Simulation summary

atomic Br adsorbed on bare monoclinic HfO2(-111), coverage 0.76 per nm² | r²SCAN+rVV10 | shortest bond from adsorbate Br to surface Hf 2.83 Å